DFT results

formula; symmetry; method; result
Re4MnC2; P-3m1; r²SCAN; magnetization M 0.00 μB per atom
Ti2MoIr; Fm-3m, no. 225; r²SCAN; formation energy -0.68 eV/atom
ZrRuSn; P-62m, no. 189; r²SCAN; magnetization M 0.00 μB per atom
CrFeCo2B2; Fmm2, no. 42; PBE; cell volume per atom 8.9 Å³/atom